crystal  symmetry  theory  result
CuMnCr4Se8  F-43m  r2SCAN meta-GGA  shear modulus 27.2 GPa; Young's modulus 72.9 GPa; Poisson ratio 0.34; density 5.48 g/cm³; hydrostatic bulk modulus 76.4 GPa; universal anisotropy index 0.04
monoclinic La3PtNTe  P21/m  r2SCAN+rVV10  shear modulus 19.9 GPa; Young's modulus 51.8 GPa; Poisson ratio 0.30; density 6.84 g/cm³; hydrostatic bulk modulus 43.0 GPa; universal anisotropy index 0.27
FePaF6  Immm  r2SCAN+U  mean Bader charge (Fe) 1.65 e; mean Bader charge (Pa) 2.93 e; mean Bader charge (F) -0.76 e
monoclinic BaAuScSe3  P21/m  r2SCAN+rVV10  bulk over shear modulus 2.15; longitudinal sound speed 3.54 km/s; transverse sound speed 1.90 km/s; mean sound speed 2.12 km/s; Debye temperature 215 K; minimum lattice thermal conductivity 0.47 W/(m K)